Calculations on polar Pca2₁ ZrO2 containing In on 6.25% of cation sites together with compensating O-site vacancies on 1.56% of O sites ((001) film at 0% biaxial strain, one quasi-random Zr30In2O63 cell) with DFT-r2SCAN (remark: not checked against measurements) yield a calculated band gap Eg (counting any defect levels) of 3.9 eV.
Calculations on the Sn_{C} defect in 4H-CSi (4H polytype, hexagonal (h) C site, neutral, averaged over directions) with PBEsol (partly with r²SCAN force constants) + T-matrix and Boltzmann transport (remark: the same calculation in r2SCAN missed its lab check; from a small supercell, whose images affect the defect strongly) yield a defect density threshold for 10% suppression of κph at T = 300 K of 1e+18 cm^-3 and a defect density threshold for 50% suppression of κph at T = 300 K of 3.2e+19 cm^-3.
Calculations on the Si_{Hf}–V_{O} complex in baddeleyite-type HfO2 (charge +1, spin 1/2, on the O site with 3 Hf at a mean 2.08 Å, about C1 symmetry, nucleus: Si with 4 O at 1.67 to 1.72 Å, part of the defect, 3.33 Å from the atom with the most spin) with PBEsol on HSE06 geometries (remark: this charge is never the stable one) yield an integrated spin magnetization in the atom's Voronoi volume of 0.014 electrons.
Calculations on Co solute atom at an Ag lattice site, coherent TB on (111), in cubic Ag (Fm-3m) with RPBE on r²SCAN geometries (remark: not checked against measurements; an electronic state is unsure) yield an E_seg at the site nearest the fault plane, negative for binding of 0.060 eV and a ΔE_seg (most favorable site near the fault, negative = segregation favored) of 0.005 eV.
With r²SCAN+rVV10, we obtain for a slab model of the orthorhombic Pca21 ZrO2 (001) surface (free-standing, 6 cation layers) (polar axis c, at +3% biaxial strain, with 1 × (OH⁻ added on the positive face and H⁺ added on the negative face) per 28 Å² cell) (remark: not checked against measurements) a total energy of the uncleaved crystal at matching strain relative to that of undeformed monoclinic bulk (space group P21/c) of 111.5 meV per cation.
With ωB97X-D3(BJ), we obtain for gaseous GaCl3(NMe3) (name: trichloro(trimethylamine)gallium) a zero-point energy of 3.514 eV.
With DFT-r2SCAN, we obtain for an In atom (bonded to 5 O; 3.36 Å from the defect) at interstitial H (charge +1; as a hydroxyl; nearest metals Zn at 2.2 Å, Ga at 2.5 Å, In at 2.7 Å, In at 2.7 Å and In at 2.7 Å) in amorphous In-Ga-Zn oxide (In:Ga:Zn = 5:1:3) (remark: such values missed their lab check, which had only other elements; a learned potential made the glass; the structure isn't a minimum in HSE06) a ¹¹⁵In C_Q of -219 MHz and an EFG asymmetry parameter η of 0.89.
With HSE06 on r²SCAN+rVV10 geometries, we obtain for a 3-layer stack of BN in Ab Ba Ab stacking (sites lettered from the bottom, anions in capitals) (remark: not checked against measurements) a share of the CBM partial charge density in layer 2 from the bottom of 53 % and a share of the CBM partial charge density in layer 3 from the bottom of 23 %.
With LAK + Boltzmann transport, we obtain for Al-terminated θ-CuAl2(110) roughened by a half-monolayer strip of its own atoms between two straight steps (cut with its top layer 1.35 Å above the next (Al) layer, termination variant 1, steps about 12.7 Å apart, 122 Å² surface cell) (remark: the same calculation in r2SCAN missed its lab check on pure metals) a fraction of drift momentum lost in surface scattering, 1 - p (0 if specular) of 0.814, a thickness-normalized surface resistivity contribution, Δρ·t per surface, thick film, current-direction average of 10.94 μΩ cm nm, a surface-scattering resistivity × thickness per surface of a thick film, for transport along the steps in the [001] direction of 8.88 μΩ cm nm and a (ρ − ρ_bulk)·t per surface of a thick film (current along [1-10], ⊥ steps) of 13.00 μΩ cm nm.
With r²SCAN+rVV10//rev-vdW-DF2, we obtain for CH3O on the (111) surface of iridium precovered with 11.6 fluorine atoms per nm² (1.03 nm² cell) (remark: the same calculation in rev-vdW-DF2 missed its lab check on clean surfaces) a formation energy E_f with respect to gaseous CH4, H2O and H2 of 0.36 eV and a change in adsorption energy relative to the clean surface (positive = weaker binding) of -0.73 eV.
With DFT-HSE06, we obtain for the As_{N} defect in monoclinic Al7InN8 (Cm) (an ordered alloy, on the 2a site with 4 Al neighbours at a mean 1.94 Å) a ZPL of the conduction-band-to-defect transition (initial charge state +1) of 3.46 eV, a lattice relaxation energy for electron capture by the +1 charge state of 0.76 eV, an average vibrational quantum for electron capture by a centre of charge +1 of 63 meV, a lower-bound estimate of the Huang–Rhys parameter S for electron trapping in charge state +1 of 12.1, a classical nonradiative multiphonon (NMP) barrier for electron capture in charge state +1 of 2.40 eV and a photoluminescence peak energy for radiative recombination of a conduction-band electron with the defect in charge state +1 of 2.70 eV.
Calculations on a T-phase (P4mm) KNbO3 (001) layer between two grounded Al (001) contacts (16 cation planes thick, ending in NbO2 below and KO above, fcc Al strained to fit the film, abrupt single-domain model) with LDA on r²SCAN+rVV10 geometries (remark: not checked against measurements; an electrode reconstructed; sensitive to the k-mesh; carriers spilled into the film in r2SCAN+rVV10, so barriers and fields reflect a pinned band edge, not the interface) yield a ΦBn(P↑) − ΦBn(P↓), averaged over both interfaces of -0.12 eV.